{"formula": "B20 CoSi", "case": "substitutional Au impurity at the Si site (Au(Si)), 1-in-16 replacement", "xc": "r2SCAN+rVV10", "energy of substitution [eV]": 3.10}
{"formula": "TaVCrCo", "sg": "I4/mmm", "xc": "GGA-PBEsol", "average volume per atom [Å³/atom]": 13.0}
{"formula": "HfGeSi₂O₈", "sg": "Cmm2", "case": "(010) slab, t_film = 9.5 Å", "xc": "HSE", "valence band maximum below the vacuum level [eV]": 7.97}
{"formula": "InAl₄PAs₄", "sg": "Cm", "case": "(010) slab, t_film = 6.1 Å", "xc": "r²SCAN", "electron affinity [eV]": 4.85}
{"formula": "CaRh6Ge3Sb", "sg": "P-6m2", "case": "In substituting for Ge, 1 in 9", "xc": "r2SCAN+rVV10+SOC", "mean density of states in a window of roughly ±0.4 eV centred on E_F [states/eV per atom]": 0.401}
{"formula": "wolframite-type MgMoO₄", "sg": "P2/c", "case": "substitutional In impurity at the Mo site (In(Mo)), 1-in-4 replacement", "xc": "HSE", "lattice parameter along the a axis [Å]": 4.694, "b lattice parameter [Å]": 5.786, "c-axis lattice parameter [Å]": 5.049, "average distance from the impurity site to the 4 nearest atoms [Å]": 2.110, "change in average atomic volume [%]": 5.178}
{"formula": "ZrPtS₃Te", "sg": "P3m1", "case": "substitutional vanadium impurity at the Pt site, 1-in-4 replacement", "xc": "r2SCAN+rVV10", "lattice parameter along the a axis [Å]": 3.682, "c-axis lattice parameter [Å]": 11.73, "average distance from the impurity site to the 6 nearest atoms [Å]": 2.566, "change in average atomic volume [%]": -0.096}
{"formula": "Cd₄SnS₅", "sg": "I4/mmm", "xc": "GGA-PBEsol", "mean density of states in a window of roughly ±0.4 eV centred on E_F [states/eV per atom]": 0.122}
{"formula": "InSb-IV", "sg": "Cmcm", "xc": "HISS", "mean density of states in a window of roughly ±0.4 eV centred on E_F [states/eV per atom]": 0.256}
{"formula": "Ni₃Fe", "sg": "P4/mmm", "xc": "GGA-PBEsol", "lattice parameter along the a axis [Å]": 2.460, "c-axis lattice parameter [Å]": 6.998, "mass density [g/cc]": 9.094, "⟨d_NN⟩ [Å]": 2.460, "closest atom–atom distance [Å]": 2.460}
{"formula": "Y₆RuI₁₀", "sg": "P1̄", "case": "neutral Y monovacancy (V(Y)) (site 2 of 3), supercell of 34 atoms", "xc": "GW (G0W0 from r2SCAN)", "calculated gap between the highest occupied and lowest unoccupied levels [eV]": 0.879}
{"formula": "Y₆AsSe₅", "sg": "C2/m", "case": "substitutional N impurity at the Se site (N(Se)) (site 2 of 3), 1-in-15 replacement", "xc": "PET-MAD-S 1.6 (machine-learned potential)", "energy of substitution [eV]": 0.84}
{"formula": "In₂SSe₂", "sg": "C2/m", "case": "isolated sheet, thickness 1 layer", "xc": "HSE06+D3(BJ)", "calculated minimum direct band gap [eV]": 2.495, "reciprocal of the direction-averaged inverse hole effective mass [m_e]": 0.351}
{"formula": "rock-salt SnSe", "case": "substitutional Mn impurity at the Sn site (Mn(Sn)), 1-in-16 replacement", "xc": "r²SCAN", "lattice parameter along the a axis [Å]": 5.991, "average distance from the impurity site to the 6 nearest atoms [Å]": 2.832, "change in average atomic volume [%]": -1.530}
{"formula": "SrTiSb₂", "sg": "R3̄m", "xc": "PET-OMAD-S (machine-learned potential)", "remark": "without LO-TO splitting", "ω_max(Γ) [cm⁻¹]": 216}
{"formula": "AlGa₃S₄F₄", "sg": "P3m1", "xc": "PBEsol+D3(BJ)", "average electron effective mass [m_e]": 0.28}
{"formula": "ZnIr₂Te₄", "sg": "I4₁/amd", "case": "substitutional Ga impurity at the Zn site (Ga(Zn)), 1-in-4 replacement", "xc": "HSE", "calculated widest gap in the density of states around E_F [eV]": 0.603, "calculated gap between the highest occupied and lowest unoccupied levels [eV]": 0.000}
{"formula": "SrPdCuAsSb", "sg": "Cmme", "xc": "r²SCAN", "mean density of states in a window of roughly ±0.4 eV centred on E_F [states/eV per atom]": 0.421}
{"formula": "Sc₄Pd₂Ag", "case": "film with its surfaces parallel to the (0001) planes, about 15 Å thick, orientation given in the ordered crystal's axes, with zirconium in place of the outermost scandium", "xc": "HSE", "calculated bandgap energy [eV]": 0.00}
{"formula": "HfPd6Zn5", "sg": "Cmmm", "case": "(010) surface, 6.0 Å film", "xc": "HSE", "mean density of states in a window of roughly ±0.2 eV centred on E_F [states/eV per atom]": 0.512}
{"formula": "Pb2Sn3HgS6", "sg": "P1", "case": "neutral Sn vacancy (site 1 of 3), 36-atom cell", "xc": "HSE", "calculated widest gap in the density of states around E_F [eV]": 0.682, "calculated gap between the highest occupied and lowest unoccupied levels [eV]": 0.682}
{"formula": "MgZn₅Se₄Te₂", "sg": "P31m", "case": "(101̄0) slab, t_film = 12.4 Å", "xc": "HISS", "calculated bandgap energy [eV]": 3.21}
{"formula": "ZnC₄H₂O₄", "sg": "C2/c", "case": "substitutional P impurity at the C site (P(C)) (next to 1 H), dopant: P, 4.17%", "xc": "DFT-LDA", "cell spin magnetic moment [μB]": 1, "max. atomic spin moment m_s [μB]": 0.433}
{"formula": "Sc₆FeSe₂", "sg": "P6̄2m", "case": "(101̄0) slab, t_film = 6.3 Å", "xc": "r²SCAN", "electron work function [eV]": 3.13}
{"formula": "La2FePdO6", "sg": "R-3", "xc": "PET-OMat-S (machine-learned potential)", "remark": "not the ground state", "lowest optical phonon frequency at Γ (imaginary shown as negative) [cm⁻¹]": 28.28}
{"formula": "Ba₈AuAg₃", "sg": "R3̄m", "xc": "mBEEF", "mean density of states in a window of roughly ±0.4 eV centred on E_F [states/eV per atom]": 1.040}
{"formula": "CaRhZn", "sg": "Pnma", "case": "(010) slab, t_film = 8.7 Å", "xc": "SevenNet-0 (machine-learned potential)", "surface energy [J/m²]": 0.96}
{"formula": "TiIrGa₅", "sg": "P4/mmm", "case": "substitutional Hg impurity at the Ga site (Hg(Ga)) (11-fold site), 1-in-20 replacement", "xc": "r²SCAN", "remark": "doubtful: the cells may differ in a second way, such as a distortion that only some of them made, so their differences needn't come from the stated change", "mean density of states in a window of roughly ±0.4 eV centred on E_F [states/eV per atom]": 0.359}
{"formula": "Zr₂IrCo", "sg": "R3̄m", "case": "neutral Zr monovacancy (V(Zr)), 32-atom simulation cell, with respect to the elemental phases", "xc": "r²SCAN", "formation enthalpy [eV]": 2.87}
{"formula": "Mg2VRh5B2", "sg": "P4/mbm", "case": "Ti substituting for V, 1 in 4", "xc": "HSE", "remark": "doubtful", "energy of substitution [eV]": -1.07}
{"formula": "Ti6MoCu", "sg": "I4/mmm", "xc": "MACE-MPA-0 (machine-learned potential)", "modulus of rigidity (Hill average) [GPa]": 49.19, "modulus of elasticity (Hill average) [GPa]": 131.0, "C11 [GPa]": 188.8, "C12 [GPa]": 84.65, "C13 [GPa]": 112.5, "C33 [GPa]": 171.4}
{"formula": "CsPO₂H₂", "sg": "Pnma", "case": "(010) slab, t_film = 9.9 Å", "xc": "r²SCAN", "surface energy [J/m²]": 0.13}